DFT results

clean monoclinic HfO₂(001) surface, surface Hf atom (bonded to 4 O, and to F of the adsorbate; 0.8 Å below the adsorbate-free surface's top heavy atom) beside reacted HF (split into F (on Hf) and H (on O)), coverage 0.95 × 10¹⁴ cm⁻² by PBEsol ΔSCF on r²SCAN+rVV10 geometries (remark: its lab check passed, but had no case like this; the surface is metastable, as it has a lower form; its calibration, in a metal, may not carry over; other products may be lower; less sure for a transition metal in a compound) -> core-level Hf 4f7/2 binding energy (from the vacuum level of the adsorbate-free surface, calibrated to one measured line) 21.78 eV